Calculations on Ga₂Al₃P₅ [#5] with DFT (r2SCAN) (remark: without LO-TO splitting) yield a top zone-centre optical mode of 446 1/cm.
With DFT-PBEsol, we obtain for Al5AsSb4 [Imm2] a hole eff. mass (directional harmonic avg.) of 0.306 m_e, a G_VRH of 30.43 GPa, a Young's modulus (Voigt–Reuss–Hill average) of 77.40 GPa, a VRH Poisson's ratio of 0.272 and a H_V (empirical estimate) of 4.594 GPa.
With DFT (LDA), we obtain for Rh₂Al₃ [#164] an average DOS within approximately ±0.2 eV of the Fermi level of 0.574 states/eV per atom.
With PET-MAD-S 1.6 (machine-learned potential), we obtain for Fr4Na4Te3Se [I4mm] (+2% uniaxial strain along [110]) a lowest Γ-point phonon frequency excluding acoustic modes (imaginary reported as negative) of 19.69 1/cm.
Calculations on L12 TaIr3 [Pm-3m] (at 4 GPa) with DFT-PBEsol (remark: without LO-TO splitting) yield a top zone-centre optical mode of 184 1/cm.
Calculations on ScPtPd2 [P4/mmm] with rev-vdW-DF2 (remark: without LO-TO splitting) yield a top zone-centre optical mode of 221 1/cm.
With DFT (r2SCAN), we obtain for half-Heusler HfIrBi a longitudinal sound velocity v_l (polycrystalline) of 4.009 km/s, a transverse elastic wave velocity in the polycrystal of 2.054 km/s and a Θ_D (elastic) of 244.6 K.
With DFT (r2SCAN), we obtain for Al3BP4 [P-4m2] an elastic stiffness coefficient c33 of 188.9 GPa, an elastic stiffness coefficient c44 of 74.27 GPa, a VRH Poisson's ratio of 0.248, a H_V (empirical estimate) of 9.303 GPa, a longitudinal sound velocity v_l (polycrystalline) of 8.637 km/s and a transverse elastic wave velocity in the polycrystal of 4.998 km/s.
Calculations on BaAg2P2 [I4/mmm] with TM yield a calculated VBM–CBM gap of 0.00 eV.
Calculations on LaTiPd2 [P4/mmm] (on the lattice of LaScPd2) with DFT (r2SCAN) yield an out-of-plane (c-axis) ρλ product of 15.03 10⁻¹⁶ Ω m².
Calculations on IrCuGa₄ [#97] with DFT-PBEsol (remark: without LO-TO splitting) yield a top zone-centre optical mode of 286 1/cm.
With DFT-PBEsol, we obtain for NaLiK₂S₂ [#5] a mean distance between the K site and its first-shell neighbors of 3.083 Å.
With hybrid DFT (HSE06), we obtain for MgZnPb₂As₄ [#82] a V/N of 27.8 Å^3/atom.
With HSE12s, we obtain for RuPt₂Zn [#123] a calculated VBM–CBM gap of 0.00 eV.
With hybrid DFT (HSE06), we obtain for SnSi3 [Cmcm] (on the lattice of GeSi3) a calculated VBM–CBM gap of 0.63 eV.
With DFT-PBEsol, we obtain for Sr₄NiAu [#123] an average DOS within approximately ±0.2 eV of the Fermi level of 0.635 states/eV per atom, an elastic stiffness coefficient c11 of 36.88 GPa, an elastic stiffness coefficient c12 of 32.13 GPa, an elastic stiffness coefficient c13 of 8.91 GPa, an elastic stiffness coefficient c33 of 61.82 GPa and an elastic stiffness coefficient c44 of -0.02 GPa.
Calculations on VFe4AlSn2 [R-3m] with PET-OMat-S (machine-learned potential) yield an incompressibility of 183 GPa.
Calculations on Pb₃Bi₂Se₆ [#166] with rev-vdW-DF2 yield a V/N of 30.1 Å^3/atom.
Calculations on Nb3W5 [Im-3m] with r2SCAN+SOC yield an average DOS within approximately ±0.2 eV of the Fermi level of 0.430 states/eV per atom.
With hybrid DFT (HSE06), we obtain for Cd₅S₄Te [#156] a calculated VBM–CBM gap of 0.66 eV. In experiments on CdS0.8Te0.2 (alloy, wurtzite, P63mc), the optical gap is 2.0 eV (film, direct allowed transition, optical transmission).
Calculations on Rb3La3S3Te2Se [Cm] with r2SCAN+SOC yield a hole eff. mass (directional harmonic avg.) of 0.754 m_e.
Calculations on Nb₂V₃Ni [#166] with DFT (r2SCAN) yield an average DOS within approximately ±0.2 eV of the Fermi level of 1.147 states/eV per atom.
Calculations on La₂ZnHgHf₂As₆ [#6] with TM (remark: doubtful: it includes the strain energy of another functional's geometry) yield a ΔE_mix vs. P21/m LaZnHfAs₃ and P21/m LaHgHfAs₃ of 5.521 meV/atom.
With DFT-PBEsol, we obtain for GaIn₄As₃Bi₂ [#160] (fixed GaIn₄As₃Sb₂ cell) a lowest Γ-point phonon frequency excluding acoustic modes (imaginary reported as negative) of 17.17 1/cm.